First-principles data

formula; space group; functional; electron effective mass [m0]
MgSnPAs; I212121, orthorhombic; GLLB-SC; 0.14